Computed values

r²SCAN predicts that Ti6N(2-1-11) surface in P-31m (outermost layer 3 Ti, subsurface N) has a displacement of surface titanium atoms away from the middle of the slab of -0.09 angstrom.
r2SCAN+rVV10 gives the (010) surface of Sr4Te3Se in P2/c (ending in Sr2Te2 over Sr2TeSe) a displacement of surface strontium atoms away from the middle of the slab of -0.18 angstrom and a displacement of surface tellurium atoms away from the middle of the slab of 0.06 angstrom.
r²SCAN predicts that LaYMn4Ge4(001) surface in P4/mmm (outermost layer half a layer of La, subsurface Ge) has a displacement of surface lanthanum atoms away from the middle of the slab of -0.28 angstrom.
r2SCAN+rVV10 predicts that K3AsS4(011) surface in Pnma (outermost layer half a layer of S, subsurface S) has a displacement of surface sulfur atoms away from the middle of the slab of 0.15 angstrom.
r²SCAN predicts that Ta6SnSb(110) surface in Pm-3 (outermost layer half a layer of SnSb, subsurface 2 Ta) has a displacement of surface tin atoms away from the middle of the slab of -0.06 angstrom and a displacement of surface antimony atoms away from the middle of the slab of -0.10 angstrom.
r²SCAN gives the (11-3) surface of AgSbAsO6 in C2/c (ending in O over half a plane of Ag, AsO2 and O) a displacement of surface oxygen atoms away from the middle of the slab of -0.01 angstrom.
r²SCAN predicts that the (20-1) surface of HfAu4In in C2/m (ending in half a plane of Au2In over HfAu2) has a displacement of surface gold atoms away from the middle of the slab of -0.20 angstrom and a displacement of surface indium atoms away from the middle of the slab of -0.12 angstrom.
r2SCAN+rVV10 gives Na2YbCdSb2(010) surface in Pmc2_1 (outermost layer Na, subsurface Sb) a displacement of surface sodium atoms away from the middle of the slab of -0.28 angstrom.
r²SCAN gives the (11-20) surface of Ga3VO7 in R3m (ending in GaO over O) a displacement of surface gallium atoms away from the middle of the slab of -0.38 angstrom and a displacement of surface oxygen atoms away from the middle of the slab of -0.05 angstrom.
r²SCAN predicts that Dion–Jacobson CsBiNb2O7(100) surface (outermost layer half a layer of Cs, subsurface O) has a displacement of surface cesium atoms away from the middle of the slab of -0.52 angstrom.
r2SCAN+rVV10 predicts that Ca2Zn2Bi3(001) surface in C2/m (outermost layer Ca, subsurface Bi) has a displacement of surface calcium atoms away from the middle of the slab of -0.29 angstrom.
r2SCAN+rVV10 gives Ge2SbS3(100) surface in P2_1/m (outermost layer S, subsurface Ge) a displacement of surface sulfur atoms away from the middle of the slab of 0.02 angstrom.